- CuAu₂ (P6̄2m): r2SCAN meta-GGA lattice parameter a 7.488 Å, c-axis lattice parameter 2.897 Å
- ZnP₂ (Pna2₁): r2SCAN meta-GGA lattice parameter a 9.226 Å, unit-cell parameter b 5.110 Å, c-axis lattice parameter 5.006 Å
- Ta3Nb5P8 (Cm), Ge substituting for P (site 4 of 8), 1 in 16: r2SCAN meta-GGA lattice parameter a 15.22 Å, unit-cell parameter b 3.336 Å, c-axis lattice parameter 11.91 Å, average distance from the dopant site to its 6 nearest neighbors 2.593 Å, relative change in volume per atom 0.700 %
- RuTaSr₂O₆ (Fm3̄m), Bi(Ta) defect, 1 out of 4: r2SCAN meta-GGA lattice parameter a 8.092 Å, average distance from the dopant site to its 6 nearest neighbors 2.167 Å, relative change in volume per atom 4.350 %
- Rb₂Si₂Se₅ (C2/c): r2SCAN meta-GGA lattice parameter a 16.07 Å, unit-cell parameter b 16.06 Å, c-axis lattice parameter 9.442 Å
- Rb₂PoBr₆ (I4/m), Se(Br) defect (3-fold site), 1 out of 24: HSE06 hybrid DFT lattice parameter a 7.780 Å, c-axis lattice parameter 11.56 Å, avg. dopant–NN distance 2.696 Å, relative change in volume per atom 0.802 %
- SnZn₂O₄ (Cmmm), P(O) defect (3-fold site), 1 out of 16: r2SCAN meta-GGA lattice parameter a 5.691 Å, unit-cell parameter b 9.208 Å, c-axis lattice parameter 3.301 Å, average distance from the dopant site to its 3 nearest neighbors 2.042 Å, relative change in volume per atom 5.040 %
- Pt3In2Sb (Cmcm): r2SCAN meta-GGA lattice parameter a 12.42 Å, unit-cell parameter b 7.135 Å, c-axis lattice parameter 5.513 Å, mass per unit volume 12.74 g cm⁻³, mean nearest-neighbor separation 2.723 Å, separation of the closest pair of atoms 2.684 Å
- ZrRhPdAu (Pmmm), Zn substituting for Pd, 1 in 8: r2SCAN meta-GGA lattice parameter a 3.870 Å, unit-cell parameter b 3.987 Å, c-axis lattice parameter 4.232 Å, average distance from the dopant site to its 12 nearest neighbors 2.848 Å, relative change in volume per atom 0.291 %
- MnFe3Co3 (R3m): DFT (PBEsol) lattice parameter a 2.442 Å, c-axis lattice parameter 42.08 Å, mass per unit volume 9.149 g cm⁻³, mean nearest-neighbor separation 2.430 Å, separation of the closest pair of atoms 2.400 Å
- Ag₅Pt₇ (Pmm2), Zn(Pt) defect (site 1 of 5), 1 out of 21: r2SCAN meta-GGA lattice parameter a 2.773 Å, unit-cell parameter b 8.438 Å, c-axis lattice parameter 8.160 Å, average distance from the dopant site to its 12 nearest neighbors 2.820 Å, relative change in volume per atom -0.232 %
- CsScHgF6 (P312), O substituting for F, 5.56% O: HSE06 hybrid DFT lattice parameter a 5.949 Å, c-axis lattice parameter 6.302 Å, avg. dopant–NN distance 2.090 Å, relative change in volume per atom 0.755 %
- MnZr₅Sb₃ (P6₃/mcm): r2SCAN meta-GGA lattice parameter a 8.667 Å, c-axis lattice parameter 5.840 Å
- RbGeO₆I (P312): r2SCAN meta-GGA lattice parameter a 5.035 Å, c-axis lattice parameter 6.431 Å
- SrAu2Zn2 (I4/mmm), Cd substituting for Zn, 10% Cd: r2SCAN meta-GGA lattice parameter a 4.271 Å, c-axis lattice parameter 11.85 Å, average distance from the dopant site to its 4 nearest neighbors 2.758 Å, relative change in volume per atom 1.335 %
- CsCl-type AlCo, Pt(Co) defect, 1 out of 16: r2SCAN meta-GGA lattice parameter a 2.840 Å, average distance from the dopant site to its 8 nearest neighbors 2.532 Å, relative change in volume per atom 1.831 %
- InAgSe₂ (R3̄m), Co(In) defect, 1 out of 7: r2SCAN meta-GGA lattice parameter a 3.910 Å, c-axis lattice parameter 19.87 Å, average distance from the dopant site to its 6 nearest neighbors 2.463 Å, relative change in volume per atom -2.847 %
- WO2 (Fddd): DFT (PBEsol) lattice parameter a 5.600 Å, unit-cell parameter b 5.609 Å, c-axis lattice parameter 8.158 Å, mass per unit volume 11.19 g cm⁻³, mean nearest-neighbor separation 1.982 Å, average distance from W to its 6 nearest neighbors 2.019 Å [measured: WO2 (P21/c): density = 10.8 g/cm³]
- Be₂BO₃F (R3̄c), N(O) defect, 1 out of 18: HSE06 hybrid DFT lattice parameter a 4.444 Å, c-axis lattice parameter 25.07 Å, avg. dopant–NN distance 1.443 Å, relative change in volume per atom 0.700 %
- NbS₂, Bi(Nb) defect in a sheet, 1 out of 12: DFT (PBEsol) lattice parameter a 3.402 Å, vertical distance between the top and bottom atoms 3.190 Å, average distance from the dopant site to its 6 nearest neighbors 2.651 Å, relative variation of the area per atom 4.447 %
- HgAgRbSe₂ (C2/m): r2SCAN meta-GGA lattice parameter a 14.04 Å, unit-cell parameter b 4.426 Å, c-axis lattice parameter 10.06 Å, mass per unit volume 5.999 g cm⁻³, mean nearest-neighbor separation 2.773 Å, conventional unit cell angle β 102.2 degrees
- Zn₂IrMgO₆ (R3): r2SCAN meta-GGA lattice parameter a 5.158 Å, c-axis lattice parameter 13.57 Å
- Ni₄Mo (C2/m): r2SCAN meta-GGA lattice parameter a 4.447 Å, unit-cell parameter b 2.563 Å, c-axis lattice parameter 10.41 Å, mass per unit volume 9.356 g cm⁻³, mean nearest-neighbor separation 2.480 Å, average distance from Mo to its 12 nearest neighbors 2.607 Å
- Ga₃In₃As₄Sb₂ (Pm): r2SCAN meta-GGA lattice parameter a 7.413 Å, unit-cell parameter b 4.264 Å, c-axis lattice parameter 10.50 Å
- Zr2Zn3Al3 (Pmmm), Hf substituting for Zr, 1 in 8: r2SCAN meta-GGA lattice parameter a 4.047 Å, unit-cell parameter b 4.070 Å, c-axis lattice parameter 8.047 Å, average distance from the dopant site to its 12 nearest neighbors 2.853 Å, relative change in volume per atom -0.292 %
- thortveitite-type Y₂Si₂O₇, Cr(Si) defect, doped with 10% chromium: HSE06 hybrid DFT lattice parameter a 6.862 Å, unit-cell parameter b 9.018 Å, c-axis lattice parameter 4.766 Å, average distance from the dopant site to its 4 nearest neighbors 1.749 Å, relative change in volume per atom 0.816 %
- AlGa₅InSb₇ (Cm), Se(Sb) defect (site 4 of 7), 1 out of 21: r2SCAN meta-GGA lattice parameter a 7.602 Å, unit-cell parameter b 4.396 Å, c-axis lattice parameter 25.11 Å, average distance from the dopant site to its 4 nearest neighbors 2.680 Å, relative change in volume per atom 0.169 %
- CuAg₅ (P3̄m1), Mn(Cu) defect, 1 out of 4: r2SCAN meta-GGA lattice parameter a 2.875 Å, c-axis lattice parameter 13.89 Å, average distance from the dopant site to its 12 nearest neighbors 2.812 Å, relative change in volume per atom 1.095 %
- WP₂ (Cmc2₁), Sb(W) defect, 1 out of 12: DFT (PBEsol) lattice parameter a 3.200 Å, unit-cell parameter b 11.19 Å, c-axis lattice parameter 4.989 Å, average distance from the dopant site to its 7 nearest neighbors 2.680 Å, relative change in volume per atom 2.893 %
- Hf₈C₄N₃ (C2/m), Zr(Hf) defect (next to 4 C and 1 N), 1 out of 16: r2SCAN meta-GGA lattice parameter a 9.154 Å, unit-cell parameter b 9.196 Å, c-axis lattice parameter 6.485 Å, average distance from the dopant site to its 5 nearest neighbors 2.310 Å, relative change in volume per atom 0.303 %
- PtCo (R3m), Ni(Co) defect (site 3 of 4), doped with 6.25% nickel: DFT (PBEsol) lattice parameter a 2.661 Å, c-axis lattice parameter 51.24 Å, average distance from the dopant site to its 12 nearest neighbors 2.558 Å, relative change in volume per atom 0.028 %
- hexagonal Ti₅Si₃: r2SCAN meta-GGA lattice parameter a 7.444 Å, c-axis lattice parameter 5.113 Å [measured: a = 7.47, c = 5.16 Å (D8_8, Mn5Si3 type)]